Pd2GaSi (space group P21), (10-1) surface by r2SCAN → surface energy per unit area 0.91 J m⁻²
Zn2SnGeN4 (space group Pc), (100) surface by r2SCAN+rVV10 → surface energy per unit area 1.95 J m⁻²
HfSe (space group I41md), (110) surface by r2SCAN+rVV10 → surface energy per unit area 1.71 J m⁻²
NaAg3Ta4O12(01-12) surface (space group R3c) by r2SCAN → surface energy per unit area 1.27 J m⁻²
Cd5ZnO6(10-1) surface (space group C2/m) by r2SCAN → surface energy per unit area 0.74 J m⁻²
Ba2Ac2GeSe2S (space group Pmma), (001) surface by r2SCAN+rVV10 → surface energy per unit area 0.40 J m⁻²
Y5Os4Ge10(100) surface (space group P4/mbm) by r2SCAN → surface energy per unit area 1.46 J m⁻²
Hf2Ti6N7(100) surface (space group Fm-3m) by r2SCAN → surface energy per unit area 1.63 J m⁻²
Li8MgNi(111) surface (space group P4/nmm) by r2SCAN → surface energy per unit area 0.60 J m⁻²
Sr2SiO4 (space group Pnma), (010) surface by r2SCAN (remark: may be polar) → surface energy per unit area 1.66 J m⁻²
ScZr7Al6(11-22) surface (space group P-6m2) by r2SCAN → surface energy per unit area 1.85 J m⁻²
BaSrSiO4(010) surface (space group P21/c) by r2SCAN → surface energy per unit area 0.89 J m⁻²